| crystal | space group | case | method | remark | result | lab value |
|---|---|---|---|---|---|---|
| Fe4Ni(0 1 0) | #69 | film thickness 6.0 Å | PBE | - | E_surf 2.3 J/m^2 | - |
| Mg2ZnO3 | I4/mmm | (001) surface, 6.3 Å film | PBEsol | - | ionisation energy 4.6 eV | - |
| NaTl | Fd-3m | (001) surface, 5.8 Å film | PBEsol | doubtful | DOS near EF (about ±0.2 eV) 0.994 states/eV per atom | - |
| corundum-type Ga2O3(0001) | - | film thickness 9.0 Å | HSE06@PBE | - | calculated minimum vertical band gap 4.668 eV | bulk Ga2O3 (corundum, R-3c): smallest direct gap = 5.32 eV |
| K2NiF4-type Ba2SnO4(0 0 1) | - | film thickness 13.2 Å | PET-OMAD-S (machine-learned potential) | - | E_surf 0.5 J/m^2 | - |
| γ-MoC | P-6m2 | Mn substituting for Mo, 25% Mn | PBEsol | - | DOS near EF (about ±0.4 eV) 0.306 states/eV per atom | - |
| orthorhombic RhGe(0 0 1) | - | film thickness 6.5 Å | PBE | - | E_surf 1.4 J/m^2 | - |
| MnS | #166 | cadmium dopant on a manganese site (CdMn), 1-in-14 replacement | PBE | doubtful | substitution energy E_sub 0.3 eV | - |
| BeZnSeTe | #156 | - | PBEsol | - | mean atomic volume 22 Å3/atom | - |
| PbSnSeTe | R3m | (11-20) surface, 4.4 Å film | PBE | doubtful: it includes the strain energy of another functional's geometry | E_surf 0.1 J/m^2 | - |
| W2SeTe3 | #12 | - | rev-vdW-DF2 | - | mean atomic volume 24 Å3/atom | - |
| ε-FeSi-type NiSi | - | neutral nickel vacancy (VNi), 32-atom supercell, Ni-rich conditions | PBE | - | E_f 1.0 eV | - |
| TaWS4 | P-6m2 | neutral W vacancy, 24-atom cell | r2SCAN+D3(BJ) | - | average outward movement of the atoms coordinating the defect site 0.055 Å; largest atomic shift in the host crystal 0.107 Å | - |
| Nb4InC3 | #194 | zinc dopant on an indium site (ZnIn), 25% Zn substitution | PBEsol | - | DOS near EF (about ±0.4 eV) 0.283 states/eV per atom | - |
| GaAl2N3(0 1 0) | #44 | film thickness 9.4 Å | HSE06@PBE | - | ionisation energy 6.6 eV | - |
| W3MoS3Se5 | #156 | chlorine dopant on a selenium site (ClSe) (site 4 of 5), 1-in-15 replacement | PBE+D3(BJ) | - | lattice parameter a 3.223 Å; c-axis lattice parameter 25.04 Å; average nearest-neighbor distance at the 3-coordinate dopant site 2.512 Å; relative change in mean atomic volume -0.558 % | - |
| InGaSe2 | #164 | 2D sheet, 3L | PBE+D3(BJ) | - | energy of cleavage 0.3 J/m^2 | - |
| B9GeAl2Sb12 | #156 | intermediate defect pair | PBE+D3(BJ) | doubtful: the cells may differ in a second way, such as a distortion that only some of them made, so their differences needn't come from the stated change | DOS near EF (about ±0.4 eV) 0.167 states/eV per atom | - |
| PdNiSi2(0 1 0) | #31 | film thickness 16.1 Å | PBEsol | - | DOS near EF (about ±0.2 eV) 0.399 states/eV per atom | - |
| Sc2In2GaN5 | #160 | neutral native nitrogen interstitial (N_i), 30 atoms/cell | optB88-vdW | - | calculated largest energy gap near the Fermi level 0.850 eV; calculated highest occupied to lowest unoccupied eigenvalue gap 0.000 eV | - |
| Na6O2BrCl | #225 | neutral bromine-on-chlorine antisite defect (BrCl), 40-atom supercell, elemental reference states | SCAN | doubtful: the cell isn't fully relaxed | E_f 0.2 eV | - |
| WMo2S3Se3 | #8 | - | MACE-MPA-0+D3(BJ) (machine-learned potential) | without LO-TO splitting | highest phonon wavenumber at q = 0 (without LO–TO splitting) 422 cm^-1 | - |
| 3C-SiC | F-43m | (110) surface, 12.3 Å film, hydrogen-capped | HSE06+D3(BJ) | - | ionisation energy 5.7 eV | - |
| diamond (C) | - | (1 1 0)-oriented surface, H-terminated 10.1 Å slab | PBEsol | - | ionisation energy 3.1 eV | - |